tetragonal MgNi$_{4}$P$_{3}$ (P4/mmm) | DFT-r2SCAN | elastic constant C$_{11}$ 266 GPa | elastic constant C$_{12}$ 84.2 GPa | elastic constant C$_{13}$ 123 GPa | elastic constant C$_{33}$ 285 GPa | elastic constant C$_{44}$ 56.3 GPa | elastic constant C$_{66}$ 30.5 GPa
LaGeSb (Cmcm) | r2SCAN+rVV10 | elastic constant C$_{11}$ 124 GPa | elastic constant C$_{12}$ 44.0 GPa | elastic constant C$_{13}$ 51.5 GPa | elastic constant C$_{22}$ 104 GPa | elastic constant C$_{23}$ 36.3 GPa | elastic constant C$_{33}$ 136 GPa
orthorhombic TiTa$_{2}$V$_{2}$B$_{6}$ (Cmmm) | DFT-r2SCAN | elastic constant C$_{11}$ 625 GPa | elastic constant C$_{12}$ 110 GPa | elastic constant C$_{13}$ 144 GPa | elastic constant C$_{22}$ 624 GPa | elastic constant C$_{23}$ 143 GPa | elastic constant C$_{33}$ 519 GPa
monoclinic Y$_{2}$TaC$_{2}$ (C2/c) | DFT-r2SCAN | elastic constant C$_{11}$ 288 GPa | elastic constant C$_{12}$ 58.9 GPa | elastic constant C$_{13}$ 69.4 GPa | elastic constant C$_{22}$ 194 GPa | elastic constant C$_{23}$ 57.2 GPa | elastic constant C$_{33}$ 284 GPa
orthorhombic dinickel silicide (Pnma) | DFT-r2SCAN | elastic constant C$_{11}$ 251 GPa | elastic constant C$_{12}$ 163 GPa | elastic constant C$_{13}$ 157 GPa | elastic constant C$_{22}$ 377 GPa | elastic constant C$_{23}$ 175 GPa | elastic constant C$_{33}$ 362 GPa
tetragonal HfZr$_{2}$Ga$_{9}$ (P4/mmm) | DFT-r2SCAN | elastic constant C$_{11}$ 148 GPa | elastic constant C$_{12}$ 82.0 GPa | elastic constant C$_{13}$ 84.5 GPa | elastic constant C$_{33}$ 143 GPa | elastic constant C$_{44}$ 39.0 GPa | elastic constant C$_{66}$ 40.9 GPa
PrRuO3 (Pnma) | DFT-r2SCAN | elastic constant C$_{44}$ 39.6 GPa | elastic constant C$_{55}$ 97.2 GPa | elastic constant C$_{66}$ 78.1 GPa
trigonal CeCr(PO$_{4}$)$_{2}$ (P$\bar{3}$) | r2SCAN+U | elastic constant C$_{11}$ 123 GPa | elastic constant C$_{12}$ 3.4 GPa | elastic constant C$_{13}$ 62.4 GPa | elastic constant C$_{33}$ 193 GPa | elastic constant C$_{44}$ 80.1 GPa | elastic constant C$_{14}$ 21.4 GPa